Calculations on LaTiGe$_3$ (space group P6$_3$/mmc) with r2SCAN meta-GGA yield a computed band-gap energy of 0.0 eV.

With r2SCAN meta-GGA, we obtain for ScNi (111) (space group Pm$\bar{3}$m) (no spin) a surface energy of 1.7 J m⁻².

With r2SCAN meta-GGA, we obtain for Mo6AgC (space group Amm2) a total magnetic moment per atom of 0.0 μ_B/atom.

With r2SCAN meta-GGA, we obtain for Ti$_2$W$_3$Pt (001) (space group P4/mmm) a surface energy of 2.3 J m⁻².

Calculations on fluorite-type PtIn$_2$ with r2SCAN meta-GGA yield a mass density of 10.74 g/cm³, a decomposition energy ΔE$_d$ (compound minus competing phases) of -50 meV atom⁻¹, a cohesive energy of the solid of 4.10 eV/atom and a DOS at E$_F$ of 0.37 per eV per atom. Experimentally, PtIn2 (Fm-3m) has a density of 10.94 g/cm³ (damiaoite).

Calculations on LaNbS4 (space group C2/c) with r2SCAN+rVV10 yield a ΔH$_f$ of -1.6 eV/atom.

With DFT (PBEsol), we obtain for Nb4Mn6NiBe (space group P-3m1) a total magnetic moment per atom of 0.0 μ_B/atom.

With r2SCAN meta-GGA, we obtain for LaHfCoSi (space group P4/nmm) a mass density of 7.26 g/cm³, a decomposition energy ΔE$_d$ (compound minus competing phases) of 333 meV atom⁻¹, a cohesive energy of the solid of 5.23 eV/atom and a DOS at E$_F$ of 0.64 per eV per atom.

With DFT (r2SCAN+U), we obtain for FeRuO$_4$ (space group I4$_1$md) (start: r²SCAN+U) an energy gap E$_g$ of the r²SCAN+U calculation used as input to G₀W₀ of 0.33 eV.

With r2SCAN meta-GGA, we obtain for Ti12MnAl3 (space group P-6m2) a total magnetic moment per atom of 0.0 μ_B/atom.

With r2SCAN meta-GGA, we obtain for BaMn$_3$Se$_4$ (space group Pnma) a ΔH$_f$ of -1.2 eV/atom.

With r2SCAN meta-GGA, we obtain for Mn2Al3Si2 (space group I4/mmm) a ΔH$_f$ of -0.2 eV/atom.